DFT results

Calculations on Ca3S2Se (space group P-3m1, No. 164) (biaxial ε_∥ = -1.2%, (10-10) plane) with DFT-HSE06 yield a calculated minimum direct energy gap of 3.873 eV. With DD-PBE0, we obtain for MgGa2TiO6 (space group R3, No. 146) a calculated minimum direct energy gap of 5.803 eV.